DFT results

formula	symmetry	theory	remark	ΔHf [eV atom⁻¹]
Au4SnSb	P4mm	SevenNet-l3i5 (machine-learned potential)	doubtful: it relaxed to a cell whose proportions differ from the given one's by over 8%	-0.07
Mg4S2SeTe	P3m1	r2SCAN	-	-1.42